{"compound": "ScTi3N4", "space_group": "Pm-3m", "system": "ε_biax = -1% in the (001) plane", "method": "GFN1-xTB (tight binding)", "elastic strain energy [meV per atom]": 1.542, "mean biaxial stress (tension positive) [GPa]": -3.313}
{"compound": "Ba2ZnSeO6", "space_group": "Fm-3m", "method": "GGA-PBE", "remark": "doubtful", "theoretical band gap [eV]": 0.0}